DFT results

bare Co(0001), (1-ethyl-1,4-cyclohexadiene)(ethylbenzene)ruthenium adsorbed, 1.47 nm² cell; r²SCAN+rVV10 (remark: the adsorbed molecule has a nearly broken bond); shortest distance from the molecule's Ru to the surface's Co 2.40 Å; shortest distance from the molecule's C to the surface's Co 2.06 Å; maximum Ru-C bond strain in the molecule on adsorption 108 %; total Bader charge of the adsorbed molecule -0.72 e